First-principles data

1. cubic ZnSe(110) deposited on cubic MgTe2(110): r2SCAN+rVV10 interfacial work of separation 0.479 J/m², closest atomic contact across the interface 2.63 Å, interface dipole barrier 0.320 eV
2. cubic InSb(110)/cubic GaN(110) heterointerface: r2SCAN+rVV10 with HSE06 band edges valence band offset (InSb relative to GaN) 1.82 eV, conduction band offset (InSb relative to GaN) -1.09 eV
3. rhombohedral LiSnS2 in #166: DFT-r2SCAN total magnetic moment per atom 0.00 μ_B/atom
4. cubic MgSe2(110)/cubic RbI(110) heterointerface: r2SCAN+rVV10 with HSE06 band edges valence band offset (MgSe2 relative to RbI) 1.28 eV, conduction band offset (MgSe2 relative to RbI) -0.655 eV
5. Mo3Si on GaAs(001): DFT-r2SCAN energy per unit interface area 1.29 J/m²
6. orthorhombic Ag3AsS4(010) deposited on tetragonal Ag2BaGeS4(100): r2SCAN+rVV10 interfacial work of separation 0.448 J/m², closest atomic contact across the interface 2.68 Å, interface dipole barrier -0.0397 eV
7. I4/mmm CsAuCl3(112) on Ia-3 Gd2O3(110): r2SCAN+rVV10 interfacial work of separation 0.407 J/m², closest atomic contact across the interface 2.65 Å, interface dipole barrier 0.938 eV
8. Ba2CuScO4 in P4/mmm: TASK calculated band gap Eg 3.09 eV
9. tetragonal Ba4ZrTi3O12 in #107: DFT-r2SCAN ε_misfit on Ge(001) (best match with symmetry retained) 0.6 %, minimal coincident interface area (MCIA) with Ge(001) at 2% tolerance 64 Å², lattice mismatch strain with Ge(001) for the best simple match that retains symmetry 0.6 %, misfit strain for the best simple lattice match to Ge(001) 0.6 %
10. cubic Rh(100) deposited on trigonal Ba3MgNb2O9(10-12), fit 2: r2SCAN+rVV10 closest atomic contact across the interface 2.00 Å, interface dipole barrier 1.39 eV
11. monolayer GaS on ZrTe2: r2SCAN+rVV10 with HSE06 band edges (remark: this method failed a lab check: a barrier's change between two contacts, against spectra) n-type Schottky barrier height 1.40 eV, p-type Schottky barrier height 1.87 eV
12. tetragonal ZrO2(001)/rhombohedral BaGeF6(10-10) heterointerface: r2SCAN+rVV10 with HSE06 band edges valence band offset (ZrO2 relative to BaGeF6) 2.86 eV, conduction band offset (ZrO2 relative to BaGeF6) -0.00547 eV
13. hexagonal Re(0001) deposited on rhombohedral InBO3(10-11): r2SCAN+rVV10 closest atomic contact across the interface 2.11 Å, interface dipole barrier 0.604 eV
14. rhombohedral KErTe2(10-14) deposited on hexagonal BN(0001): r2SCAN+rVV10 interfacial work of separation 0.275 J/m², closest atomic contact across the interface 3.50 Å, interface dipole barrier 0.365 eV
15. tetragonal MnNi12Sb3 in #123: DFT-PBEsol atomic volume 12.0 Å³/atom
16. monoclinic Zn3Se2S in #9: DFT-r2SCAN shear modulus μ 32 GPa, Young modulus 83 GPa
17. orthorhombic BaSiN2(010) deposited on SiO2(100) [P43212], fit 2: r2SCAN+rVV10 closest atomic contact across the interface 1.69 Å
18. hexagonal WSe2(0001)/orthorhombic ScAlN2(100) [wurtzite (11-20)] heterointerface: r2SCAN+rVV10 with HSE06 band edges valence band offset (WSe2 relative to ScAlN2) -0.695 eV, conduction band offset (WSe2 relative to ScAlN2) -3.49 eV
19. cubic Au(100) deposited on tetragonal BiOI(001): r2SCAN+rVV10 closest atomic contact across the interface 3.06 Å, interface dipole barrier 0.619 eV
20. Fm-3m Ag(111) on R-3m NaTmS2(0001): r2SCAN+rVV10 (remark: this method failed a lab check: work of separation) interfacial work of separation 0.424 J/m²
21. I4/mmm TiAl3(112) on Pm-3m HoHg(110): r2SCAN+rVV10 interfacial work of separation 2.36 J/m², closest atomic contact across the interface 2.72 Å, contact potential across the interface 0.362 eV
22. 2D heterostructure BiClTe/GeS: r2SCAN+rVV10 with HSE06 band edges (remark: this method failed a lab check: barrier for holes) valence band offset (GeS relative to BiClTe) 0.488 eV
23. trigonal Y2ZrN3 in #164: DFT-r2SCAN enthalpy of formation -1.97 eV per atom
24. rhombohedral BiAlO3(11-20)/TiO2(100) [P42/mnm] heterointerface: r2SCAN+rVV10 with HSE06 band edges valence band offset (BiAlO3 relative to TiO2) -0.0498 eV, conduction band offset (BiAlO3 relative to TiO2) 0.256 eV